Calculated properties

When CO6Si2 (space group C2) is calculated with GGA-PBEsol, the orientationally averaged effective hole mass (harmonic average) is 2.688 m₀. We ran GGA-PBE on AlCdInO4 (space group R3m) (under uniaxial strain of -1% in the [0001] direction) (remark: doubtful: the differences between the cells may be largely numerical noise or rounding) and found that its orientationally averaged effective hole mass (harmonic average) is 3.047 m₀. We ran r2SCAN meta-GGA on Cd3Mg3S5Se (space group P3m1) and found that its orientationally averaged effective hole mass (harmonic average) is 0.607 m₀. When cubic perovskite F3RbZn is calculated with GGA-PBE (remark: doubtful), the orientationally averaged effective hole mass (harmonic average) is 1.185 m₀. When rutile HfO2 (space group P4_2/mnm) is calculated with rSCAN, the orientationally averaged effective hole mass (harmonic average) is 1.925 m₀. When MgLa2O4 (space group I4/mmm) (+1.5% shear strain between [110] and [001]) is calculated with DFT-LDA (remark: doubtful), the orientationally averaged effective hole mass (harmonic average) is 1.767 m₀. When CaCdMg2Se4 (space group Cm) ((001) biaxial strain, ε∥ = +3%, ε⊥ = 0) is calculated with GGA-PBEsol, the orientationally averaged effective hole mass (harmonic average) is 0.713 m₀, the strain energy per atom is 13.82 meV atom⁻¹ and the ⟨σ∥⟩ (tension positive) is 2.531 GPa. When α-CdIn2Se4 (-0.5% equibiaxial strain in (001)) is calculated with mBJ (remark: doubtful), the orientationally averaged effective hole mass (harmonic average) is 0.560 m₀. We ran r2SCAN meta-GGA on HfPtSi (space group F-43m) and found that its orientationally averaged effective hole mass (harmonic average) is 0.402 m₀, its arithmetic mean of the Voigt and Reuss shear moduli is 72.90 GPa, its aggregate Young's modulus Y (VRH) is 191.9 GPa, its C11 is 246.9 GPa and its C12 is 137.6 GPa. When CdGeO4Pb2 (space group I4mm) is calculated with r2SCAN+rVV10, the orientationally averaged effective hole mass (harmonic average) is 2.293 m₀. When GeO4Si (space group C2) (under uniaxial strain of -1% in the [001] direction) is calculated with rSCAN (remark: doubtful), the orientationally averaged effective hole mass (harmonic average) is 4.149 m₀. When AlCdClS2 (space group P2/m) (under 4.5 GPa pressure) is calculated with GGA-PBE, the orientationally averaged effective hole mass (harmonic average) is 0.892 m₀. When BiIO (space group Pnma) is calculated with PBEsol+D3, the orientationally averaged effective hole mass (harmonic average) is 0.864 m₀. When GeHfO4 (space group Pmmn) is calculated with DFT-LDA (remark: doubtful), the orientationally averaged effective hole mass (harmonic average) is 3.266 m₀. We ran GGA-PBE on Cd4S3Te (space group P-43m) and found that its orientationally averaged effective hole mass (harmonic average) is 0.235 m₀. We ran PBE+D3(BJ) on S5Se3Sn4 (space group Cm) and found that its orientationally averaged effective hole mass (harmonic average) is 0.585 m₀.